[PBE] Y4AsO4Cl (space group P2/m), neutral oxygen vacancy (site 2 of 2), vs. pure elements, 30 atoms/cell: E_form = 6.28 eV
[PET-MAD-S 1.6 (machine-learned potential)] TaWMoN3 (space group P3m1), substitutional vanadium impurity at the tungsten site, 1/4 substitution: substitution energy = -2.66 eV
[PBE+D3] (100) CaMg surface (space group Cmmm), 3.9 Å thick film: work function = 2.83 eV
[PBE] Li2FeTe2 (space group P-4m2), substitutional tungsten impurity at the iron site, with 16.7% tungsten (remark: not the ground state): density of states within about 0.4 eV of the Fermi energy = 0.546 states/eV per atom, spin polarization ratio near the Fermi energy = -93.38 %, net μ_spin per cell = 16 Bohr magnetons, largest single-site spin moment (m_max) = 3.079 Bohr magnetons
[PW91] InGa3P4 (space group R3m), substitutional antimony impurity at the phosphorus site (site 2 of 4), 1/16 substitution (remark: doubtful: it includes the strain energy of another functional's geometry): substitution energy = 0.82 eV
[r²SCAN] copper germanide (space group P-6m2) (remark: doubtful): density of states within about 0.4 eV of the Fermi energy = 0.258 states/eV per atom
[PBE] La2SbBi (space group R-3m): density of states within about 0.2 eV of the Fermi energy = 0.166 states/eV per atom, average vF = 5.996 10⁵ m/s
[PET-OMat-S (machine-learned potential)] (0001) Zr3CN surface (space group R-3), 21.1 Å thick film: γ_surf = 2.62 J/m2
[PBE] SiGe2P4 (space group P21/m) (remark: doubtful: the cell and its end members may not have kept one structure): mixing energy relative to Si3P4 and Ge3P4 in the P63/m structure = 5.444 meV per atom
[PBEsol] Si6C5Ge (space group R3), neutral silicon vacancy (site 1 of 4), simulation box of 24 atoms: average displacement of first-nearest-neighbor atoms away from the defect site = 0.617 Å, maximum atomic displacement in the host lattice = 0.696 Å
[PBE] CrSi (space group P63/mmc): ΔHf = 0.46 eV per atom; vs observed: CrSi (P213): formation enthalpy = -12.7 kcal/mol (298 K)
[SevenNet-l3i5 (machine-learned potential)] Al3Ga2Sb5 (space group C2): ΔHf = -0.16 eV per atom
[PBEsol] TaNbCo4 (space group F-43m): density of states within about 0.4 eV of the Fermi energy = 1.452 states/eV per atom, spin polarization ratio near the Fermi energy = -5.15 %
[r²SCAN] Ni2MnGa, thin (100)-oriented layer, ~8 Å slab cut parallel to the {110} planes of the tetragonal parent structure: work function = 4.47 eV
[PBE+D3(BJ)] InGaSe2 (space group P3m1), substitutional iron impurity at the gallium site (site 1 of 2), 1/8 substitution: net μ_spin per cell = 3 Bohr magnetons, largest single-site spin moment (m_max) = 2.787 Bohr magnetons
[PET-MAD-S 1.6 (machine-learned potential)] (11-20) Hg5Se2Te3 surface (space group R3m), 9.2 Å thick film: γ_surf = 0.17 J/m2